crystal; symmetry; system; theory; remark; result
In4Al3As2Sb5; R3m; +3% uniaxial strain along [0001]; PBEsol; -; "energy relative to the unstrained cell 6.917 meV/atom; uniaxial stress, positive in tension 2.442 GPa"
BaPdO₃; P6₃/mmc, #194; -; LAK; -; energy relative to the P63mc structure 11.29 meV/atom
BaPdZn2; R-3m; -; PET-OMAD-S (machine-learned potential); -; "elastic constant C44 12.19 GPa; Poisson's ratio (Hill average) 0.344; longitudinal speed of sound in a polycrystal 3.320 km/s; transverse speed of sound in a polycrystal 1.621 km/s; elastic Debye temperature 189.6 K"
layered perovskite Rb₂MnF₄; -; -; PBEsol; not the ground state; volume 17.5 Å³/atom
KNaTl₂I₄; P2/m, #10; -; PBEsol; -; "hole mass (harmonic mean over directions) 0.750 m_e; shear modulus (Hill average) 6.82 GPa; Young's modulus (Hill average) 17.90 GPa; Poisson's ratio (Hill average) 0.312; longitudinal speed of sound in a polycrystal 2.208 km/s"
Ca₂P₂O₇; C2/m, #12; -; HSE06; -; mean distance from the Ca site to its 6 nearest neighbours 2.361 Å
Cu₂GaAlO₄; Pmma, #51; -; PET-OMAD-S (machine-learned potential); -; volume 10.4 Å³/atom
TiWAl; P6₃/mmc, #194; -; MS2; -; formation energy -0.18 eV/atom